First-principles data

* bare Ir(111), C atom (in C14H17Ru; bonded to H and 2 C, and to Ir of the surface; one of 2 alike) of reacted Ru(EtCp)2 (split into C14H17Ru (on Ir) and H (on Ir)), coverage 0.98 per nm²: r2SCAN+rVV10 (remark: other products may be lower) bonded C–H distance 1.09 Å, minimum bond distance r_min(C–C) 1.44 Å, d_max(C–C) 1.48 Å, C(adsorbate)-Ir(surface) bond distance 2.12 Å, height relative to the topmost heavy atom of the surface before adsorption 2.1 Å
* AlClF* dissociation to AlCl* + F* on the NiAl(110) surface exposing both Al and Ni: harmonic transition-state theory on rev-vdW-DF2 (remark: this method missed its lab check on barriers) log10(k1/s⁻¹), forward step, T = 200 °C 4.8, log10(k1/s⁻¹), forward step, T = 300 °C 6.2, log10(k1/s⁻¹), forward step, T = 400 °C 7.3, log₁₀(k_−1/s⁻¹), reverse step, per site with θ = 1 for each reacting adsorbate, T = 300 °C 12.3
* sinoite (Si2N2O), complex of a vacant silicon site and a vacant oxygen site, charge 0, spin 1, about C1 symmetry, nucleus: Si with 1 O at 1.64 Å and 3 N at 1.71 to 1.74 Å, 4.55 Å from the atom with the most spin: HSE06 (remark: the ground state is unsure) ∫(ρ↑ − ρ↓) dV over the atom's Voronoi cell 0.014 electrons, local s-channel spin population (PAW-sphere projection) -0.002 electrons, Np↑ − Np↓ in the atom's PAW sphere -0.003 electrons, integrated d spin density inside the atomic PAW sphere 0.010 electrons
* CaRh3B2 (P6/mmm), r2SCAN structure: LAK + Boltzmann transport with a constant mean free path (remark: the same calculation in r2SCAN missed its lab check; a component's sign depends on the scattering that is assumed) weak-field ordinary Hall coefficient at 295 K with the magnetic field along the a axis -0.147 ×10⁻¹⁰ m³/C, ordinary Hall coefficient R0 in the low-field limit (T = 295 K, H ∥ c, negative for electrons) 2.19 ×10⁻¹⁰ m³/C, low-field ordinary Hall constant at 295 K, averaged over field directions (positive if hole-like) 0.631 ×10⁻¹⁰ m³/C
* amorphous SiO2 with 4.1 OH/nm², reaction O-H* + MoCl5 → O-MoCl4* + HCl at a full inhibitor layer of CF3COOH (bound by CF3COOH + OH* → C2O2F3* + H2O; 3.4 per nm²), less one molecule per cell,, 1.45 nm² cell, gas at 10 Pa: transition-state theory on r2SCAN+rVV10 (remark: not checked against measurements; one patch of a glass that a learned potential made; the slab has a lower form; with estimated vibrations) Arrhenius parameter Ea for the rate constant from the adsorbed state at 400 °C 0.94 eV, log10 of the first-order pre-exponential factor for reaction of the adsorbed species in s⁻¹ at 400 °C 11.8, log10(k/s⁻¹) from the adsorbed state at 400 °C 4.8, log10(k_−1/s⁻¹) for the reverse step at 400 °C 8.8, log10 of the fraction of impinging molecules that react at 400 °C -7.3
* hydroxylated m-HfO2(-111) with terminal and bridging OH coverages of 2.3 and 2.3 nm⁻², C atom (in C6H18HfN3O3; bonded to 3 H and N; one of 5 alike) of the adsorbed product of the step O-Hf(NMe2)3* + O3 → O-Hf(NMe2)2(NMeCH2-OOOH)* (earlier: Hf(NMe2)4 binds at O-H and loses NMe2 as HNMe2), coverage 0.76 per nm²: PBEsol ΔSCF on r2SCAN+rVV10 geometries (remark: its lab check passed, but had no case like this; the product may have lower forms) C 1s binding energy (referenced to the vacuum level of the adsorbate-free surface, calibrated to one measured line) 290.15 eV
* amorphous Al2O3 with 7.2 OH/nm², reaction AsH3 → AsH2* + H*, 1.11 nm² cell, gas at 10 Pa: transition-state theory on r2SCAN+rVV10 (remark: this method missed its lab check on sticking probabilities; one patch of a glass that a learned potential made; the slab has a lower form; with estimated vibrations) log10 of the first-order pre-exponential factor for reaction of the adsorbed species in s⁻¹ at 250 °C 12.6, log10(k/s⁻¹) from the adsorbed state at 250 °C -6.4
* non-crystalline In–Ga–Zn oxide with [In]:[Ga]:[Zn] = 10:1:1, O atom (bonded to 4 In at 2.11 to 2.26 Å), defect-free, quenched sample 4: HSE06 on r2SCAN geometries (remark: such values missed their lab check; a learned potential made the glass) ¹⁷O quadrupole coupling constant (C_Q) 1.08 MHz
* complexation reaction [Ga(H2O)6]³⁺ + C4H5NO4²⁻ = [Ga(C4H5NO4)(H2O)3]⁺ + 3 H2O in water, ligand, in any protonation state: L-aspartate: LC-ωPBE-D3(BJ)/SMD//B3LYP-D4 with no outer waters (remark: the same calculation in ωB97M-V/SMD missed its lab check; the method's mean absolute error on like measurements is 8.8 log units) lg K for complex formation at 25 °C 35.8
* isolated Cu adatom on Cu(100) with in-surface W at a concentration of 1/4 ML: RPBE (remark: the same calculation in r2SCAN+rVV10 missed its lab check on metal adatoms; a lower site may have been missed; the added element's arrangement is assumed) atomic adsorption energy with respect to the isolated atom (negative means binding) -2.908 eV
* sphalerite-structure AlN:(Zn,V) with 4.17 at.% Zn and 2.08 at.% V relative to all cations, stress-free, one quasi-random Al45Zn2VN48 cell: r2SCAN+rVV10 volume per cation 20.96 Å³
* gas-phase reaction Zr(OMe)4 → ZrH(OMe)3 + HCHO: transition-state theory on r2SCAN-D4//PBE0-D3(BJ) (remark: not checked against measurements; the saddle lies below the separated products) log10 k∞ (s⁻¹) at 200 °C -11.9, log10 k∞ (s⁻¹) at 300 °C -7.2, log10 k∞ (s⁻¹) at 400 °C -3.9
* bare TiN(100), reaction MoOCl4 → MoOCl3* + Cl* at a full inhibitor layer of bis(dimethylamino)dimethylsilane (bound by SiMe2(NMe2)2 → SiC4H12N* + C2H6N*; 1.1 per nm²), 1.78 nm² cell: rev-vdW-DF2//r2SCAN+rVV10 (remark: not checked against measurements) transition-state energy relative to the separated reactants -3.85 eV, activation energy from the adsorbed state 0.87 eV, ETS(inhibited) − ETS(uninhibited), each at its best site 0.62 eV, reaction energy with the products still adsorbed, referenced to the separated reactants -3.87 eV
* isolated V⁰–Tc⁰ atom pair, lowest electronic state found, head-on collision, by centre-of-mass energy: scalar-relativistic ωB97M-V (remark: not checked against measurements) apsis of the collision at 1000 eV 0.588 Å, apsis of the collision at 3000 eV 0.406 Å
* Cu native-oxide surrogate, Cu2O(100) with 5.6 bridging OH per square nanometer, reaction C6H11* + H2O → C6H12O + H* at a full inhibitor layer of 3-hexyne (bound by hexyne + H* → C6H11*; 2.8 per nm²), 1.43 nm² cell: rev-vdW-DF2//r2SCAN+rVV10 (remark: r2SCAN+rVV10 missed its lab check on layers' densities and losses; a higher saddle may lie on the way) activation energy from the adsorbed state 2.01 eV, transition-state energy relative to the separated reactants 1.53 eV
* amorphous In-Ga-Zn oxide (In:Ga:Zn = 2:1:1), O atom (bonded to 1 In, 1 Ga and 2 Zn; 3.16 Å from the defect) at an O vacancy holding one H (charge -1; as H on metal; the missing O was bonded to 1 In and 2 Ga; nearest metals Ga at 1.9 Å, In at 2.0 Å, Ga at 2.7 Å, Zn at 3.1 Å and Zn at 3.3 Å): r2SCAN (remark: not checked against measurements; a learned potential made the glass; it may ionize in a larger cell; metals trap two of the electrons, and in HSE06 such forms are almost never as stable as charge +1; without the cell's charged background, about 0.2 eV higher per unit of positive charge; with the core hole its sign may differ) O 1s BE shift (initial state only) vs. mean O BE of the defect-free film 0.02 eV, initial-state oxygen 1s core-electron binding energy minus that of the same atom without the defect -0.05 eV